First-principles data

formula  space group  method  NN Sc–N separation [Å]  NN Sc–O separation [Å]
Sc8O3N5  R-3m  r²SCAN  2.21  2.27